Within DFT (r2SCAN), B$_{24}$Li$_{5}$Ti$_{10}$ (P2/m) is found to have a net magnetic moment of 0.00 μB/atom.

the Ag$_{2}$BiBrF$_{4}$ (111) surface (C2/m) was studied in DFT (r2SCAN), where its surface energy equals 0.36 J/m2.

the LaO$_{3}$Y (111) surface (Ibca) was studied in DFT (r2SCAN), where its ionization energy equals 5.08 eV.

Within DFT (r2SCAN), KCuAu4 (Cmmm) is found to have a formation energy of -0.21 eV/atom.

Within hybrid DFT (HSE06), RbS$_{4}$SiY (P2$_{1}$) is found to have a calculated band gap of 3.92 eV.

Within DFT (r2SCAN), the BeN$_{4}$SiSnZn (110) surface (I$\bar{4}$) is found to have a surface energy of 2.10 J/m2.

Within DFT (PBEsol), NO$_{2}$TaTi$_{2}$ (Amm2) is found to have a formation energy of -2.23 eV/atom.

Within hybrid DFT (HSE06), In$_{8}$MoSb$_{16}$Sn$_{3}$Zn$_{4}$ (P$\bar{4}$m2) is found to have a calculated band gap of 0.75 eV.